{"formula": "MgSiO3 (magnesium metasilicate)", "sg": "C2/m", "xc": "TPSS", "hole effective mass (harmonic mean over directions) [m_0]": 2.540}